Task: estimate the HSE06 result for Mg(IO3)2 (magnesium iodate) in P2_1, #4.
Answer: formation energy -0.8 eV/atom

Task: estimate the the study of adsorption in HSE06 (starting from r2SCAN's structures) result for Sn3WO6(11-20) in R-3, #148 (slab: large).
Answer: adsorption energy of OH by HSE06 0.41 eV

Task: estimate the HSE06+D3 result for CdGa2Se2S2 in C2, #5.
Answer: calculated least direct gap 2.85 eV, calculated band gap with spin-orbit coupling 2.79 eV, density 4.83 g/cm³ and energy above competing phases 3 meV/atom
As measured, CdGa2Se2S2 (phase not stated) has a band gap of 2.67 eV (300 K, direct, absorption).

Q: What does r2SCAN+rVV10 give for ScWSi in Pnma, #62?
A: The shear modulus is 103 GPa and the Young's modulus is 257 GPa.

Task: estimate the the study of adsorption in BEEF-vdW (on RPBE's structures) result for W3B2(001) in Fddd, #70 (slab: large).
Answer: spread of the adsorption energy of H over BEEF-vdW's ensemble 0.10 eV, spread of the adsorption energy of OH over BEEF-vdW's ensemble 0.30 eV and spread of the adsorption energy of H less that of OH over BEEF-vdW's ensemble 0.38 eV

Q: What does r2SCAN+rVV10 give for La12Ni6Hg in Im-3?
A: The bulk modulus is 43 GPa.

Q: What does HSE06+TS (on r2SCAN+rVV10's structures) give for PbS (lead sulfide) in Cmcm, #63 (scheme: MBD-FI, parts: layers)?
A: The exfoliation energy in HSE06+TS is 25.4 meV/Å².

Task: estimate the r2SCAN result for perovskite calcium metaplumbate(121).
Answer: ionization potential 6.5 eV

Q: What does r2SCAN+rVV10 give for CuCd2GaSe4 in I-4, #82?
A: The volume is 25 Å³/atom.

Q: What does r2SCAN give for palmierite-type strontium orthovanadate(10-11)?
A: The surface energy is 0.7 J/m2.

Task: estimate the r2SCAN result for CrB-type PrNi.
Answer: formation energy -0.2 eV/atom
In experiments on PrNi (Cmcm), the formation enthalpy is -56.2 kJ/mol (298 K, high temperature calorimetry).

Q: What does r2SCAN give for TiIrZn2 in Fm-3m, #225?
A: The volume is 14 Å³/atom.